Computed values

At the LAK with a full core hole on r²SCAN geometries level, an O atom (neighbours Zn at 1.86 Å (which has 3 O), Ga at 1.87 Å (4 O), Ga at 1.91 Å (4 O); 2.46 Å from the defect) at an O vacancy (charge 0; the missing O was bonded to 2 Ga and 2 Zn; nearest metals Ga at 1.4 Å, Zn at 1.6 Å, Zn at 2.3 Å, Ga at 2.4 Å and Zn at 3.5 Å) in InGaZnO4 (amorphous) (1 eV smearing, energy calibration from the experimental ZnO peak position) (remark: such values missed their lab check; a learned potential made the glass) shows an onset of the O K-edge absorption (where the cross-section reaches 0.25 Mb) of 532.59 eV, a centroid of the O K-edge absorption (over 528 to 548 eV) of 538.78 eV, a peak energy of the O K-edge absorption (1st of 4 peaks) of 533.9 eV, a peak energy of the O K-edge absorption (2nd of 4 peaks) of 535.7 eV, a peak energy of the O K-edge absorption (3rd of 4 peaks) of 539.7 eV and a peak energy of the O K-edge absorption (4th of 4 peaks) of 544.1 eV.